First-principles data

Formula  Symmetry  System  Method  Remark  Result  experimental value
AgAlTe2  P-3m1  -  GGA-PBEsol  -  formation energy -0.17 eV per atom  -
monoclinic ordered Ga$_{0.25}$Al$_{0.75}$N  Pm  +0.75% biaxial strain parallel to (001)  GGA-PBEsol  -  longest distance from Ga to its first shell of neighbours 1.967 Å; strain normal to the (001) plane -0.472 %  -
MgYAuPb  F-43m  +2% biaxial strain in the (001) plane  GGA-PBE  -  lowest optical phonon at the zone centre (negative if imaginary) 53.44 cm⁻¹  -
monoclinic Ag$_{3}$Cu$_{3}$Sn$_{2}$ intermetallic  Pm  uniaxial strain ε = -1% along [001]  GGA-PBE  -  lattice constant a 5.114 Å; lattice constant b 4.622 Å; lattice constant c 5.768 Å; density 9.156 g/cm³; mean distance to the nearest neighbour 2.783 Å; shortest distance from Ag to its first shell of neighbours 2.736 Å  -
KScHf2O6  I-42m  -  GGA-PBE  doubtful: it includes the strain energy of another functional's geometry  formation energy -3.05 eV per atom  -
wurtzite LiF  -  (0001) plane strained biaxially by +2%, remaining dimensions unchanged  PBE0@PBE  -  computed band gap 10.39 eV  unstrained LiF (Fm-3m): band gap 13.7 eV (single crystal, direct)
hexagonal NbPBr  P-6m2  -0.75% biaxial strain parallel to (0001)  PBE+D3(BJ)  -  energy relative to the unstrained cell 0.833 meV/atom; mean in-plane stress, positive in tension -1.086 GPa  -
Hg2SeS  P-4m2  on the lattice of Cd2SeS  GGA-PBEsol  -  shear modulus (Hill average) 11.95 GPa; Young's modulus (Hill average) 33.74 GPa; elastic constant C11 87.27 GPa; elastic constant C12 43.83 GPa; elastic constant C13 58.55 GPa; elastic constant C33 72.22 GPa  -
orthorhombic CaZrPd$_{2}$Pb intermetallic  Cmmm  P = 2 GPa  GGA-PBEsol  -  lattice constant a 10.52 Å; lattice constant b 10.97 Å; lattice constant c 3.491 Å; density 9.086 g/cm³; mean distance to the nearest neighbour 2.781 Å  -
rhombohedral lithium tantalum oxide (Li$_{7}$TaO$_{6}$)  R3  -  GGA-PBE  -  volume 9.4 Å³ per atom  -
tetragonal ordered Ba$_{0.5}$Ca$_{0.5}$NbO$_{3}$  P4/mmm  uniaxial strain ε = +1.5% along [100]  GGA-PBEsol  -  density of states within about 0.2 eV of the Fermi level 0.243 states/eV per atom; energy relative to the unstrained cell 2.350 meV/atom; uniaxial stress, positive in tension 3.926 GPa  -
HfTa2C3  P-3m1  -  r²SCAN  -  formation energy -0.91 eV per atom  -